DFT results

hexagonal Mn$_{2}$NSb in P$\bar{6}$m2 was studied in PBEsol (remark: not the ground state), where its magnetization M equals 0.88 μ_B/atom.